Ca2Ir3NiGe4 (space group C222), Sn substituting for Ge (site 1 of 3), 1 in 12 by PET-OMat-S (machine-learned potential) → ΔE_sub 0.55 eV
Mg₂Rh₃Si (space group Cmmm), (010) facet, t_film = 12.7 Å by optB88-vdW (remark: doubtful: it includes the strain energy of another functional's geometry) → surface energy σ 1.81 J/m2
Mn₂CoO₆ (space group C2/m), sheet, thickness of 2 layers by HSEsol (remark: not the ground state) → electron affinity 6.91 eV
InGa4Sb5 (space group Imm2) by SevenNet-l3i5 (machine-learned potential) → cell volume per atom 30.9 Å³/atom
Sb₄As₂SeS₂ (space group C2/m) by SevenNet-l3i5 (machine-learned potential) (remark: doubtful: it relaxed to a cell whose proportions differ from the given one's by over 8%) → VRH shear modulus G 10.00 GPa, polycrystalline Young's modulus (Hill) 25.54 GPa, Γ-point frequency of the computational cell's topmost phonon branch 235.7 cm-1, mixing enthalpy with respect to C2/m Sb₄As₂Se₃ and C2/m Sb₄As₂S₃ 0.798 meV/atom, Poisson's ratio (Hill) 0.277, polycrystalline longitudinal elastic wave velocity vl 2.587 km s⁻¹
FeRh₂Sn (space group I4/mmm), neutral missing Fe atom (VFe), 32-atom simulation cell by DFT-r2SCAN → spin polarisation of the electronic states near the Fermi level -25.82 %, total magnetic moment per cell 28.77 Bohr magnetons, maximum site-projected spin moment 3.441 Bohr magnetons
ordered Y₂NiSi₀.₅Ge₁.₅ (space group Cm) by DFT-HSE06 → computed E_gap 0.00 eV
Cr2NiB2 (space group P4/mbm), neutral B-on-Ni antisite, 40-atom cell, from the pure elements by DFT-HSE06 (remark: doubtful: it includes the strain energy of another functional's geometry) → formation energy E_f 0.97 eV
Fe₅Ni₆Ge (space group Immm) by DFT-PBEsol → E_form -0.11 eV per atom
Sc₆IrAg₅ (space group Immm) by HSE12s → D(E) averaged from about 0.4 eV below to about 0.4 eV above EF 0.570 states/eV per atom
Ba₃In₂O₄S₂ (space group I4/mmm) by SevenNet-0 (machine-learned potential) → elastic stiffness coefficient c44 16.13 GPa, Poisson's ratio (Hill) 0.323, polycrystalline longitudinal elastic wave velocity vl 4.373 km s⁻¹, polycrystalline transverse sound velocity 2.237 km s⁻¹, Debye temperature from elastic wave velocities 271.6 K
HoVO₄ (space group I4₁/amd), (110) facet, t_film = 5.0 Å by DFT-r2SCAN → maximum site-projected spin moment 3.925 Bohr magnetons
TaSn₃SSe₇ (space group P3m1), Br incorporated on the S sublattice (BrS), substitution level 1/4 by r2SCAN+D3(BJ) → lattice parameter along the a axis 3.735 Å, c 24.92 Å, avg. dopant–NN distance (3 neighbors) 2.871 Å, ΔV_atom/V_atom 1.275 %
Sc10Ga3As3 (space group P-62m), Zn substituting for Ga, 1 in 6 by DFT-r2SCAN → ΔE_sub 1.12 eV
BaCaSn (space group Pnma), (010) facet, t_film = 10.5 Å by DFT-PBEsol → computed smallest direct gap 0.436 eV
MgPt₅Pd₂ (space group I4/mmm), (100) facet, t_film = 7.8 Å by DFT-r2SCAN → D(E) averaged from about 0.2 eV below to about 0.2 eV above EF 1.075 states/eV per atom